With r²SCAN on HSE06 geometries, we obtain for vanadium (V, which isn't a vacancy) on Si's site next to a vacancy of Si in 4H-SiC [P63mc] (4H polytype, charge -2, spin 1/2, on the hexagonal site of Si and the quasi-cubic site of Si, about C1 symmetry, nucleus: V with 4 C at 1.77 to 2.08 Å, part of the defect, 4.38 Å from the atom with the most spin) (remark: transition-metal guests' couplings missed their lab check; the ground state is unsure; the orbital term is left out, and may be large) an isotropic ⁵¹V hyperfine coupling constant of -0.76 MHz and a ⁵¹V anisotropic hyperfine coupling constant b (A∥ = A_iso + 2b) of 2.62 MHz. With hybrid DFT (HSE06), we obtain for a vanadium-on-aluminum substitution in alpha-aluminum(III) oxide (charge 0, spin 1, about C3 symmetry, nucleus: V with 6 O at 1.94 to 2.03 Å, part of the defect and with the most spin) (remark: transition-metal guests' couplings missed their lab check; the orbital term is left out, and may be large) an isotropic ⁵¹V hyperfine coupling constant of -127 MHz and a ⁵¹V anisotropic hyperfine coupling constant b (A∥ = A_iso + 2b) of -34.6 MHz. With DD-PBE0 on HSE06 geometries, we obtain for vanadium (V, which isn't a vacancy) on Al's site in wurtzite AlN [P63mc] (charge +1, spin 1/2, about Cs symmetry, nucleus: V with 4 N at 1.87 to 1.91 Å, part of the defect and with the most spin) (remark: transition-metal guests' couplings missed their lab check; sensitive to the k-mesh; the orbital term is left out, and may be large) an isotropic ⁵¹V hyperfine coupling constant of -85.9 MHz and a ⁵¹V anisotropic hyperfine coupling constant b (A∥ = A_iso + 2b) of -102 MHz. Calculations on vanadium (V, which isn't a vacancy) on Mg's site in MgO [Fm-3m] (charge +1, spin 1, about D4h symmetry, nucleus: V with 6 O at 2.02 to 2.08 Å, part of the defect and with the most spin) with DD-PBE0 on HSE06 geometries (remark: transition-metal guests' couplings missed their lab check; the orbital term is left out, and may be large) yield an isotropic ⁵¹V hyperfine coupling constant of -135 MHz and a ⁵¹V anisotropic hyperfine coupling constant b (A∥ = A_iso + 2b) of 54.4 MHz. With hybrid DFT (HSE06), we obtain for a vanadium-on-zirconium substitution in m-zirconium(IV) oxide (charge +2, spin 1/2, about C1 symmetry, nucleus: V with 6 O at 1.71 to 2.35 Å, part of the defect, 2.86 Å from the atom with the most spin) (remark: transition-metal guests' couplings missed their lab check; a lower, rearranged state exists) an isotropic ⁵¹V hyperfine coupling constant of -3.95 MHz and a ⁵¹V anisotropic hyperfine coupling constant b (A∥ = A_iso + 2b) of 0.94 MHz.